Computed values

With HSE06 on r2SCAN geometries, we obtain for a Ga atom (neighbours O at 1.79, 1.88 and 1.89 Å; nearest metal Ga at 2.73 Å; 2.04 Å from the defect) with the most spin in its sphere at an O vacancy (charge +1; the missing O was bonded to 3 Ga; nearest metals Ga at 1.8 Å, Ga at 2.0 Å, Ga at 2.2 Å, In at 3.3 Å and Ga at 3.4 Å) in amorphous InGaO_x (In/Ga = 1/2) (remark: a learned potential made the glass; this form is never the stable one in HSE06) a N_s↑ − N_s↓ in the atom's PAW sphere of 0.086 electrons, a n_p↑ − n_p↓ within the atomic PAW sphere of 0.101 electrons and a d component of the site-projected spin magnetisation (PAW sphere) of 0.009 electrons.

With r2SCAN, we obtain for Cl substituting for Ti at the coincidence interface of C54 TiSi2(001) with Ti-terminated TiN(111) (interfacial area of 1.38 nm² per solute, 7:19 surface-cell matching, rotated 4.2°, strains of -3.1% and -3.6% applied to TiN, a the shortest and c the longest lattice axis) (remark: not checked against measurements; an idealized interface, with no sites tried inside the TiN; the host has moments that may be an artifact; the interface was relaxed in a higher electronic state; the solute relaxes over 1 Å off that site) a solute segregation energy to the energetically preferred site from a substitutional site in bulk TiSi2 (negative if bound) of -3.89 eV.